Calculated properties

Q: What does rev-vdW-DF2 give for an adlayer of atomic N on Si-terminated C54-TiSi2(111) (1.36 nm² cell) (remark: not checked against measurements; the surface itself rearranges)?
A: The mean formation energy per adsorbate at 17.6 per nm², against N2(g) is -1.21 eV and the mean formation energy per adsorbate at 20.6 per nm², against N2(g) is -1.22 eV.

Q: What does harmonic transition-state theory on optB88-vdW//rev-vdW-DF2 give for cyclo[C(C(C)(CH2))CHCHCCHCH]_ad + O_ad → cyclo[C(C(C)(CH))CHCHCCHCH]_ad + OH_ad on the (10-11) surface of Ru (remark: the same calculation in rev-vdW-DF2 missed its lab check on barriers)?
A: The base-10 logarithm of the per-site forward rate constant in s⁻¹ at 200 °C and unit coverages is -4.1, the base-10 logarithm of the per-site forward rate constant in s⁻¹ at 300 °C and unit coverages is -1.0, the base-10 logarithm of the per-site forward rate constant in s⁻¹ at 400 °C and unit coverages is 1.2 and the log10(k_rev/s⁻¹) at 300 °C, per site at unit coverages is 3.8.

Task: estimate the r2SCAN+rVV10 result for ZnEt2 adsorbed on bare CoSi2(111), ending in a Si-Co-Si trilayer (coverage 0.91 per nm², reacted: split into ZnC2H5 (on Co and Si) and C2H5 (on Si), 1 Zn-C bond opened) (remark: not checked against measurements).
Answer: reactive adsorption energy from the gas (negative if exothermic) -2.79 eV

Q: What does ωB97M-V/C-PCM//B3LYP-D4 give for Ta-O bond breaking by H3PO4(aq) in Ta2O5 modeled as a TaO(OH)2-OTaO(OH)2 cluster (3 additional explicit water molecules, 1 M etchant, pathway in which the metal first binds the incoming group) (remark: this method missed its lab check; includes the metal's uptake of water; the metal may hold too few waters; forms with a further bridge, which can be much lower, were left out)?
A: The Gibbs free energy of the reactant complex relative to the separated reactants at 25 °C is -105.9 kJ/mol, the activation free energy from the separated reactants to the first transition state (Ta–O bond formation) at 25 °C is -91.8 kJ/mol, the ΔG of the first intermediate (bond unbroken, new non-aqua ligand on the metal) vs. separated reactants at 25 °C is -143.1 kJ/mol, the free energy at 25 °C of the second activated complex (2 hydrogen transfers) relative to the sum of the individual reactant free energies is -87.0 kJ/mol, the ΔG(separated reactants → Int2) at 25 °C, with the bond still intact and a new ligand other than water on the metal is -145.1 kJ/mol and the Gibbs energy ΔG of the Ta–O bond-breaking transition state TS3 at 25 °C referenced to infinitely separated reactants is -87.1 kJ/mol.

Q: What does GGA-PBEsol give for polar orthorhombic (Pca21) ZrO2 with Sc on 3.12% of the cation sites and F on 1.56% of the anion sites (stress-free, one quasi-random Zr31ScO63F cell, single domain, axis 1 the long one and 3 along the polarization as counted from fluorite) (remark: not checked against measurements)?
A: The elastic stiffness constant C11 is 363 GPa, the elastic stiffness constant C22 is 372 GPa, the elastic stiffness constant C33 is 363 GPa, the elastic stiffness constant C23 is 125 GPa, the elastic stiffness constant C13 is 110 GPa and the elastic stiffness constant C12 is 144 GPa.

Q: What does HSE06 ΔSCF on r2SCAN+rVV10 geometries give for a Br atom (bonded to Al of the surface) of reacted HBr (split into Br (on Al) and H (on O)) on Al2O3(0001) (α phase, clean surface) (surface coverage 0.73 nm⁻²) (remark: its lab check passed, but had no case like this; other products may be lower)?
A: The Br 3d5/2 binding energy (referenced to the vacuum level of the adsorbate-free surface, calibrated to one measured line) is 73.91 eV.

Q: What does transition-state theory on rev-vdW-DF2//r2SCAN+rVV10 (no better than guessing on published processes) give for the initial uptake of HfCl4 after the inhibitor N,N-dimethylaniline (100 Pa; a layer with a one-molecule gap in each cell wherever it stays) on bare W(110) versus amorphous Si3N4 with 4.3 NH2 and 4.3 NH per nm² (precursor at 10 Pa) (remark: this method missed its lab check on sticking probabilities; first steps on ideal surfaces, not a film's selectivity; one patch of a glass that a learned potential made; the slab has a lower form; this approach missed its lab check on selectivity; uptake on Si3N4 may be too high; uptake on W(110) may be too high)?
A: The log10 of the W(110)/Si3N4 uptake rate ratio at 150 °C is 0.0, the log10 of the W(110)/Si3N4 uptake rate ratio at 250 °C is 0.0 and the log10 of the W(110)/Si3N4 uptake rate ratio at 350 °C is 0.0.

Task: estimate the r2SCAN-D4//ωB97X-D3(BJ) result for the gas-phase ion-pair formation e⁻ + In(NMe2)3 → In(NMe2)2⁺ + NMe2⁻ + e⁻ (remark: not checked against measurements; a ground state's spin is unsure).
Answer: thermodynamic threshold (T = 0 K) 8.04 eV

Task: estimate the r2SCAN-D4//ωB97X-D3(BJ) result for the gas-phase dissociative electron attachment e⁻ + SbH2(OEt) → SbH(OEt)⁻ + H (remark: not checked against measurements).
Answer: thermodynamic threshold (T = 0 K) 1.50 eV

Q: What does rev-vdW-DF2 give for Cu(CF3C(O)CC(CF3)O)(vtms) adsorbed on Cu(111) (vtms: vinyltrimethylsilane, SiC5H12) (remark: this method missed its lab check; some starts fell apart, so it may be short-lived)?
A: The formation energy (against Cu(s), CH4(g), SiH4(g), H2O(g), HF(g) and H2(g)) is 12.37 eV.

Q: What does harmonic transition-state theory on r2SCAN+rVV10//rev-vdW-DF2 give for the reaction Al(CH3CH(CH2)CH3)2(iPr-amd)* → Al(CH3CH(CH2)CH3)2* + iPr-amd* on Al-terminated θ-CuAl2(001) (iPr-amd: N,N'-diisopropylacetamidinate) (remark: the same calculation in rev-vdW-DF2 missed its lab check on barriers)?
A: The log10 of the rate constant of the forward reaction in s⁻¹ at 200 °C is 5.6, the log10 of the rate constant of the forward reaction in s⁻¹ at 300 °C is 6.5, the log10 of the rate constant of the forward reaction in s⁻¹ at 400 °C is 7.1, the log10(k_rev/s⁻¹) at 300 °C, per site at unit coverages is 4.3 and the log10 of the reaction probability per gas-surface collision at 300 °C is -3.2.

Q: What does PBE0-D3(BJ) on r2SCAN+rVV10 geometries give for the reaction As-As + H2O → As-OH + H-As of one molecule with one As-As bond in non-crystalline As2Se3 (at one 2.57 Å bond picked for a low transition state and for a low product, with the attacked As bonded to 2 Se and 1 As, and the leaving As to 2 Se and 1 As at angles of 97° and 98° to the bond) (remark: a learned potential made the glass; a higher saddle may lie on the way)?
A: The calculated transition-state band gap at Γ is 2.53 eV.